First-principles data

orthorhombic NbO<sub>8</sub>V<sub>3</sub> in Pmm2, orthorhombic, N substitutional on O (N<sub>O</sub>) (site 1 of 6), 6.25% N by vdW-DF-cx → near-Fermi-level density of states (DOS, window half-width ≈ 0.4 eV) 0.354 states/eV per atom, spin polarization near the Fermi level 57.63 %, cell spin magnetic moment 6.542 μB, highest spin moment of any atom 1.103 μB
AuCu3-type Ga<sub>3</sub>Lu, neutral Ga on the Lu site (GaLu), 32-atom cell by GGA-PBEsol → near-Fermi-level density of states (DOS, window half-width ≈ 0.4 eV) 0.354 states/eV per atom